Computed values

The close-packed step with a triangular microfacet (type B) between (111) terraces of CoSi2 (cubic fluorite, unreconstructed, terrace termination: full Si-Co-Si layer, step height: one layer, vicinal plane: (110), terrace width: 4.3 Å, edge: second lowest in PBEsol energy at midpoint μ, least coordinated edge atom: Si (CN 3), Si excess over bulk and terraces: 1 per period) was studied in r²SCAN+rVV10 on rescaled PBEsol geometries (remark: such dipoles came out smaller than the few measured ones), where its step dipole per period along the edge (positive values lower the work function) equals 0.106 D.